crystal, symmetry, system, theory, result
GaInPt, #216, "(110)-oriented surface, 6.5 Å thick layer", PBEsol, mean distance to the nearest neighbour 2.616 Å; distance between the film's outermost nuclei 4.792 Å; shortest distance between two atoms 2.529 Å
palladium (Pd), -, "(110)-oriented surface, 12.5 Å thick layer", PBE, mean distance to the nearest neighbour 2.737 Å; distance between the film's outermost nuclei 10.98 Å; shortest distance between two atoms 2.710 Å
HfPbS3, #62, "(010)-oriented surface, 3.8 Å thick layer", PBE, mean distance to the nearest neighbour 2.453 Å; distance between the film's outermost nuclei 2.959 Å; shortest distance between two atoms 2.366 Å
PtSrSi, #198, "(001)-oriented surface, 12.9 Å thick layer", PBEsol, mean distance to the nearest neighbour 2.579 Å; distance between the film's outermost nuclei 11.59 Å; shortest distance between two atoms 2.283 Å
RuB2, Pmmn, "(100) surface, 7.1 Å film", PBEsol, mean distance to the nearest neighbour 1.881 Å; distance between the film's outermost nuclei 5.555 Å; shortest distance between two atoms 1.711 Å
AuPt, -, "(110) slab, ≈12-Å-thick layer, film plane {100} in the underlying cubic frame, outermost Au exchanged for Hg", PBE, mean distance to the nearest neighbour 2.822 Å; height between the outermost atoms 10.74 Å; distance from a replaced site to the nearest atom of the rest of the film 2.929 Å
Sc2SeTe2, #166, "ultrathin sheet, 2-layer", rev-vdW-DF2, mean distance to the nearest neighbour 2.828 Å; height between the outermost atoms 16.53 Å; mean spacing of the layers 9.861 Å
RbO3Cl, #160, "(11-20)-oriented surface, 6.1 Å thick layer", PBE, mean distance to the nearest neighbour 1.799 Å; distance between the film's outermost nuclei 4.816 Å; shortest distance between two atoms 1.514 Å
gallium mononitride (GaN), -, "(10-10)-oriented surface, 13.8 Å thick layer", PBEsol, mean distance to the nearest neighbour 1.901 Å; distance between the film's outermost nuclei 11.90 Å; shortest distance between two atoms 1.810 Å
SnTiSe4, #74, "(110)-oriented surface, 5.2 Å thick layer", PBEsol, mean distance to the nearest neighbour 2.483 Å; distance between the film's outermost nuclei 3.577 Å; shortest distance between two atoms 2.388 Å
titanium (Ti), -, "(10-10) slab, ≈11 Å thick, Ti → Ta substitution at the outermost Ti sites", PBE, mean distance to the nearest neighbour 2.625 Å; height between the outermost atoms 8.932 Å; distance from a replaced site to the nearest atom of the rest of the film 2.561 Å
IrRu, #12, "(100)-oriented surface, 13.2 Å thick layer", PBEsol, mean distance to the nearest neighbour 2.634 Å; distance between the film's outermost nuclei 10.85 Å; shortest distance between two atoms 2.606 Å
lanthanum yttriate (LaYO3), #12, "(010)-oriented surface, 7.6 Å thick layer", PBEsol, mean distance to the nearest neighbour 2.218 Å; distance between the film's outermost nuclei 5.939 Å; shortest distance between two atoms 2.099 Å
TiAsTe, #71, "(100)-oriented surface, 3.5 Å thick layer", PBEsol, mean distance to the nearest neighbour 2.529 Å; distance between the film's outermost nuclei 2.769 Å; shortest distance between two atoms 2.465 Å
Zn3CaSe4, #38, "(010)-oriented surface, 15.2 Å thick layer", PBE, mean distance to the nearest neighbour 2.459 Å; distance between the film's outermost nuclei 14.00 Å; shortest distance between two atoms 2.341 Å
Pt3NiS4, Pmmm, "(110) surface, 6.0 Å film", PBE, mean distance to the nearest neighbour 2.226 Å; distance between the film's outermost nuclei 4.630 Å; shortest distance between two atoms 2.105 Å